First-principles data

Within r2SCAN+rVV10, MoW3Se6S2 in #156 is found to have a S c-axis RMS displacement at 298 K of 0.070 Å and a r.m.s. amplitude of thermal vibration of S transverse to the c-axis at T = 298 K of 0.074 Å.

Within r2SCAN, K2LiAlH6 in R-3m is found to have a K c-axis RMS displacement at 298 K of 0.131 Å, a r.m.s. amplitude of thermal vibration of K transverse to the c-axis at T = 298 K of 0.120 Å, a Li c-axis RMS displacement at 298 K of 0.121 Å, a r.m.s. amplitude of thermal vibration of Li transverse to the c-axis at T = 298 K of 0.141 Å, an Al c-axis RMS displacement at 298 K of 0.094 Å and a r.m.s. amplitude of thermal vibration of Al transverse to the c-axis at T = 298 K of 0.097 Å.

Within r2SCAN+rVV10, VO(AsO4) in P21/c is found to have an RMS atomic displacement (V, a axis, 298 K) of 0.072 Å, a root-mean-square displacement of vanadium atoms along b at 298 K of 0.089 Å, a V c-axis RMS displacement at 298 K of 0.071 Å, an RMS atomic displacement (As, a axis, 298 K) of 0.063 Å, a root-mean-square displacement of arsenic atoms along b at 298 K of 0.091 Å and an As c-axis RMS displacement at 298 K of 0.063 Å.

olivine YNaGeO4 was studied in r2SCAN, where its RMS atomic displacement (Na, a axis, 298 K) equals 0.118 Å, its root-mean-square displacement of sodium atoms along b at 298 K equals 0.107 Å, its Na c-axis RMS displacement at 298 K equals 0.101 Å, its RMS atomic displacement (Y, a axis, 298 K) equals 0.067 Å, its root-mean-square displacement of yttrium atoms along b at 298 K equals 0.070 Å and its Y c-axis RMS displacement at 298 K equals 0.072 Å.

Ca3Na2Br8 in #12 was studied in r2SCAN+rVV10, where its RMS atomic displacement (Br, a axis, 298 K) equals 0.181 Å, its root-mean-square displacement of bromine atoms along b at 298 K equals 0.171 Å and its Br c-axis RMS displacement at 298 K equals 0.184 Å.

Within r2SCAN+rVV10, Sr3As2 (tristrontium diarsenide) in #62 is found to have an RMS atomic displacement (Sr, a axis, 298 K) of 0.107 Å, a root-mean-square displacement of strontium atoms along b at 298 K of 0.108 Å, a Sr c-axis RMS displacement at 298 K of 0.108 Å, an RMS atomic displacement (As, a axis, 298 K) of 0.106 Å, a root-mean-square displacement of arsenic atoms along b at 298 K of 0.097 Å and an As c-axis RMS displacement at 298 K of 0.103 Å.

β-zinc(II) oxalate was studied in r2SCAN, where its RMS atomic displacement (Zn, a axis, 298 K) equals 0.073 Å, its root-mean-square displacement of zinc atoms along b at 298 K equals 0.136 Å, its Zn c-axis RMS displacement at 298 K equals 0.140 Å, its RMS atomic displacement (C, a axis, 298 K) equals 0.072 Å, its root-mean-square displacement of carbon atoms along b at 298 K equals 0.094 Å and its C c-axis RMS displacement at 298 K equals 0.092 Å.

Within r2SCAN, Ba2CuPO in P21/m is found to have an RMS atomic displacement (P, a axis, 298 K) of 0.101 Å, a root-mean-square displacement of phosphorus atoms along b at 298 K of 0.084 Å, a P c-axis RMS displacement at 298 K of 0.109 Å, an RMS atomic displacement (O, a axis, 298 K) of 0.101 Å, a root-mean-square displacement of oxygen atoms along b at 298 K of 0.109 Å and an O c-axis RMS displacement at 298 K of 0.130 Å.

Within r2SCAN, BiSr3O6 in #148 is found to have a Sr c-axis RMS displacement at 298 K of 0.099 Å, a r.m.s. amplitude of thermal vibration of Sr transverse to the c-axis at T = 298 K of 0.089 Å, a Bi c-axis RMS displacement at 298 K of 0.084 Å, a r.m.s. amplitude of thermal vibration of Bi transverse to the c-axis at T = 298 K of 0.079 Å, an O c-axis RMS displacement at 298 K of 0.110 Å and a r.m.s. amplitude of thermal vibration of O transverse to the c-axis at T = 298 K of 0.101 Å.

Within r2SCAN+rVV10, RhSF in #156 is found to have a Rh c-axis RMS displacement at 298 K of 0.106 Å, a r.m.s. amplitude of thermal vibration of Rh transverse to the c-axis at T = 298 K of 0.068 Å, a S c-axis RMS displacement at 298 K of 0.107 Å, a r.m.s. amplitude of thermal vibration of S transverse to the c-axis at T = 298 K of 0.075 Å, a F c-axis RMS displacement at 298 K of 0.113 Å and a r.m.s. amplitude of thermal vibration of F transverse to the c-axis at T = 298 K of 0.105 Å.

Within r2SCAN+U, BaNiSe2O8 in #148 is found to have a Ba c-axis RMS displacement at 298 K of 0.120 Å, a r.m.s. amplitude of thermal vibration of Ba transverse to the c-axis at T = 298 K of 0.097 Å, a Ni c-axis RMS displacement at 298 K of 0.089 Å, a r.m.s. amplitude of thermal vibration of Ni transverse to the c-axis at T = 298 K of 0.077 Å, a Se c-axis RMS displacement at 298 K of 0.087 Å and a r.m.s. amplitude of thermal vibration of Se transverse to the c-axis at T = 298 K of 0.074 Å.

Within r2SCAN, RuMoP in #62 is found to have an RMS atomic displacement (Mo, a axis, 298 K) of 0.060 Å, a root-mean-square displacement of molybdenum atoms along b at 298 K of 0.062 Å, a Mo c-axis RMS displacement at 298 K of 0.056 Å, an RMS atomic displacement (Ru, a axis, 298 K) of 0.053 Å, a root-mean-square displacement of ruthenium atoms along b at 298 K of 0.052 Å and a Ru c-axis RMS displacement at 298 K of 0.055 Å.